Calculated properties

At the r2SCAN level, rhombohedral IrAl (R-3m) (cell parameters taken from AlCu) shows a density of states within about 0.2 eV of the Fermi energy of 0.423 states/eV per atom and a mean carrier speed at the Fermi energy of 8.230 10⁵ m/s.
According to PBE, cubic PbGe (F-43m) has a density of states within about 0.2 eV of the Fermi energy of 0.200 states/eV per atom and a mean carrier speed at the Fermi energy of 7.896 10⁵ m/s.
According to r2SCAN+D3(BJ), monoclinic Cd2TeSe (Cm) (+1.5% axial strain in the [010] direction) has a calculated energy band gap of 0.92 eV.
At the PBE level, tetragonal AlInN2 (I41/amd) shows a volumetric mass density of 6.479 g cm⁻³, an average nearest-neighbor distance of 2.058 angstrom, a lattice constant a of 4.467 angstrom, a unit-cell edge length c of 8.725 angstrom and a mean distance between the indium site and the 6 closest atoms of 2.282 angstrom.
At the PBE level, trigonal TaTi2HfN4 (P3m1) shows a cell volume per atom of 10.4 A^3/atom.
At the revPBE level, orthorhombic MoW (Imma) (initial symmetry C2/m) shows a density of states within about 0.2 eV of the Fermi energy of 0.527 states/eV per atom.
According to PBE, trigonal AlSc2Y3N6 (P3m1) (+2.4% axial strain in the [11-20] direction) has a mean ε_trans of -0.550 %.
At the PBE+U level, AgNiTaO4 (P4322) shows a ΔEf of -1.95 eV/atom.